formula, space group, system, method, remark, substitutional energy [eV]
AsMgPSi, No. 24, "antimony-for-arsenic substitution, substitution level 1/10", HSE, doubtful: it includes the strain energy of another functional's geometry, 0.90